{"compound": "cubic N₄Ta₂Zn", "space_group": "Fd-3m", "system": "neutral zinc monovacancy, supercell size: 28 atoms", "method": "r2SCAN", "calculated largest energy gap near the Fermi level [eV]": 0.656, "calculated electronic gap between occupied and empty levels [eV]": 0.000}
{"compound": "orthorhombic Bi₂CoHfSc₃Zr₂", "space_group": "Amm2", "method": "PBEsol+DMFT", "maximum PM-phase persistent d-shell moment [μB]": 0.101, "maximum instantaneous local moment of a d shell [μB]": 1.435, "mass enhancement factor": 1.043}